First-principles data

rev-vdW-DF2 run on Ti1 V5 W2 in I4/mmm, tantalum-for-titanium substitution, 1 out of 4 finished: electronic DOS in a window of about ±0.4 eV centered on the Fermi energy = 1.384 states/eV per atom
GGA-PBEsol run on Co2 Ge1 in P4/nmm, neutral germanium antisite on the cobalt site (9-fold site), 24-atom supercell finished: electronic DOS in a window of about ±0.4 eV centered on the Fermi energy = 1.060 states/eV per atom, spin polarisation of the electronic states near the Fermi level = -48.20 %, total magnetic moment per cell = 10.86 Bohr magnetons, maximum local spin moment = 1.058 Bohr magnetons
r²SCAN run on UNi4Zn in F-43m, Hf substituting for U, 1 in 4 finished: electronic DOS in a window of about ±0.4 eV centered on the Fermi energy = 0.977 states/eV per atom
r2SCAN+SOC run on Pd2Au7CuSn6 in Pm, Li substituting for Au (site 6 of 7), 1 in 14 finished: electronic DOS in a window of about ±0.4 eV centered on the Fermi energy = 0.336 states/eV per atom
vdW-DF-cx run on Y1 Zn1 Zr1 in Cmcm, scandium-for-zirconium substitution, 1 out of 12 finished: electronic DOS in a window of about ±0.4 eV centered on the Fermi energy = 0.886 states/eV per atom
r2SCAN+SOC run on Cu1 Ga1 O6 Sn2 in R3, indium-for-tin substitution (site 2 of 2), 1 out of 8 finished: electronic DOS in a window of about ±0.4 eV centered on the Fermi energy = 0.546 states/eV per atom
HSE run on Ni2CuAl4 in C2/m, Pd substituting for Ni (site 2 of 2), 25% Pd finished: electronic DOS in a window of about ±0.4 eV centered on the Fermi energy = 0.234 states/eV per atom
GGA-PBEsol run on Ta2VFe in P4/mmm, Zn substituting for Fe, 1 in 8 finished: electronic DOS in a window of about ±0.4 eV centered on the Fermi energy = 0.852 states/eV per atom, spin polarisation of the electronic states near the Fermi level = 4.82 %, maximum local spin moment = 0.458 Bohr magnetons
r2SCAN+SOC run on Hf2 N6 Sc3 Zr1 in C2/m finished: electronic DOS in a window of about ±0.4 eV centered on the Fermi energy = 0.239 states/eV per atom
r2SCAN+SOC run on C1 N1 V1 Zr1 in R3̄m, neutral carbon monovacancy, 32-atom supercell (remark: doubtful: the average over energy may be far from the value at the Fermi level itself, and can even change the other way) finished: electronic DOS in a window of about ±0.4 eV centered on the Fermi energy = 0.447 states/eV per atom
GGA-PBEsol run on MoMnNi14 in P4/mmm, Co substituting for Ni (site 1 of 5), 1 in 28 finished: electronic DOS in a window of about ±0.4 eV centered on the Fermi energy = 1.414 states/eV per atom, spin polarisation of the electronic states near the Fermi level = -23.32 %, total magnetic moment per cell = 16.25 Bohr magnetons, maximum local spin moment = 3.088 Bohr magnetons
r2SCAN+SOC run on Cs1 Sb1 Sn1 in C2/m finished: electronic DOS in a window of about ±0.4 eV centered on the Fermi energy = 0.151 states/eV per atom
GGA-PBEsol run on Ag1 Cu1 Y1 in I4mm, scandium-for-yttrium substitution, 1 out of 9 finished: electronic DOS in a window of about ±0.4 eV centered on the Fermi energy = 0.411 states/eV per atom
r²SCAN run on C3 N4 Zr7 in Cm finished: electronic DOS in a window of about ±0.4 eV centered on the Fermi energy = 0.228 states/eV per atom
SG4 run on Ba2Au6Ge3 in P-62m finished: electronic DOS in a window of about ±0.4 eV centered on the Fermi energy = 0.413 states/eV per atom
HSE run on ZrIr2Pd in P4/mmm, neutral Pd-on-Zr antisite, 32-atom cell finished: electronic DOS in a window of about ±0.4 eV centered on the Fermi energy = 0.623 states/eV per atom
r2SCAN+SOC run on Ga1 Sb1 Ta6 in Pm3̄ finished: electronic DOS in a window of about ±0.4 eV centered on the Fermi energy = 0.932 states/eV per atom
HSE run on Al1 Ca1 Pt2 Sc1 in I4̄m2 finished: electronic DOS in a window of about ±0.4 eV centered on the Fermi energy = 0.420 states/eV per atom
BEEF-vdW run on Ag3 Ga3 Mg1 in R3̄, neutral silver antisite on the magnesium site, 28-atom supercell finished: electronic DOS in a window of about ±0.4 eV centered on the Fermi energy = 0.250 states/eV per atom
HSE run on gamma-MoC in P-6m2, Hf substituting for Mo, 1 in 18 finished: electronic DOS in a window of about ±0.4 eV centered on the Fermi energy = 0.213 states/eV per atom
LDA run on Ag2 As1 S3 in Cm finished: electronic DOS in a window of about ±0.4 eV centered on the Fermi energy = 0.396 states/eV per atom
PBEsol+U run on UOS in P4/nmm (remark: doubtful) finished: electronic DOS in a window of about ±0.4 eV centered on the Fermi energy = 0.034 states/eV per atom, spin polarisation of the electronic states near the Fermi level = 45.36 %
HSE run on Cu8 In3 Mg1 in P3m1, neutral indium monovacancy (next to 12 Cu, 3 In and 1 Mg), 36-atom supercell finished: electronic DOS in a window of about ±0.4 eV centered on the Fermi energy = 0.252 states/eV per atom
r²SCAN run on Nb1 Ru3 Ta2 in P4/mmm finished: electronic DOS in a window of about ±0.4 eV centered on the Fermi energy = 0.722 states/eV per atom